| Formula | Space group | Functional | Remark | Formation energy [eV per atom] |
|---|---|---|---|---|
| Zr3VN4 | Pm-3m | DFT-r2SCAN | not the ground state | -1.80 |
| Sc6N5 | C2/m | vdW-DF3-opt1 | doubtful: it includes the strain energy of another functional's geometry | -2.06 |
| tetragonal NbPd<sub>8</sub> | I4/mmm, tetragonal | DFT-PBEsol | - | -0.31 |
| Zr2PS2 | R-3m | rVV10 | - | -1.54 |
| monoclinic Bi<sub>3</sub>SbS<sub>2</sub>Se<sub>2</sub>Te<sub>2</sub> | Pm, monoclinic | r2SCAN+D3(BJ) | - | -0.36 |
| monoclinic HfZrNb<sub>2</sub>Se<sub>6</sub>Te<sub>2</sub> | Pm, monoclinic | r2SCAN+rVV10 | - | -1.09 |
| orthorhombic Ba<sub>3</sub>SrO<sub>8</sub> | Immm, orthorhombic | DFT-PBEsol | - | -1.97 |
| trigonal Sb<sub>4</sub>TeSe<sub>3</sub>Br<sub>4</sub> | P3m1, trigonal | rVV10 | - | -0.55 |
| tetragonal Sc<sub>4</sub>CoNi<sub>3</sub> | P4/mmm, tetragonal | PET-OMat-S (machine-learned potential) | - | -0.46 |
| Cs3Al2GaBi3H3 | R3 | SevenNet-l3i5 (machine-learned potential) | - | -0.29 |
| tetragonal MgHoSn | I4/mmm, tetragonal | DFT-r2SCAN | - | -0.72 |
| hexagonal Zr<sub>6</sub>CoIn<sub>2</sub> | P-62m, hexagonal | r2SCAN+rVV10 | - | -0.31 |